[DFT (r2SCAN)] Mn3Ga2O8 in No. 12: net magnetic moment = 0.00 μB/atom
[DFT (r2SCAN)] BaCuTe2O7 in No. 40: density = 6.09 g/cm³, energy above competing phases = -22 meV/atom, cohesive energy = 4.30 eV/atom
[hybrid DFT (HSE06)] δ-tripotassium hexafluoroaluminate: calculated least direct gap = 8.71 eV
[DFT (r2SCAN)] (110)-oriented half-Heusler MgCuBi surface: surface energy = 0.69 J/m2
[DFT (r2SCAN)] indium(III) nitride in No. 216: formation energy = -0.09 eV/atom; vs experiment: InN (P63mc): formation enthalpy = -4.2 kcal/mol (298 K)
[DFT (r2SCAN)] CuCrZrSe4 in P4122: density = 5.67 g/cm³, energy above competing phases = 3 meV/atom, cohesive energy = 4.34 eV/atom
[DFT (r2SCAN)] Pd2B in No. 58: bulk modulus = 186 GPa
[DFT (r2SCAN)] Sc3In2Te6 in C2/m: volume = 31.5 Å³/atom